With rev-vdW-DF2//r²SCAN+rVV10, we obtain for the reaction RuO4 → RuO3* + O* at a full inhibitor layer of iodoethane (bound by EtI → C2H4* + I* + ½ H2; 2.5 per nm²) on bare Ru(0001) (1.57 nm² cell) (remark: not checked against measurements; the inhibitors move aside, over an unknown barrier) a reaction energy from the separated reactants to the adsorbed products of -3.69 eV. With r²SCAN+rVV10//rev-vdW-DF2, we obtain for SiHN(CH3)2* dissociation to N(CH3)2* + SiH* on NbSi2(10-12)-Si (remark: not checked against measurements) a surface reaction energy ΔE, each adsorbate in its own cell of -0.48 eV. Calculations on AlCl* dissociation to Al* and Cl* on the Ir(111) surface with RPBE//rev-vdW-DF2 (remark: this method puts whole depositions too far uphill) yield a surface reaction energy ΔE, each adsorbate in its own cell of 1.50 eV. Calculations on the reaction aniline → C6H6N* + H* (by C-H scission, with the H going to the surface's O) on (2×1) oxygen-covered Mo(110) surface (½ ML in threefold sites) (1.12 nm² periodic slab model) with r²SCAN+rVV10 (remark: not checked against measurements) yield a reaction energy from the separated reactants to the adsorbed products of -0.81 eV.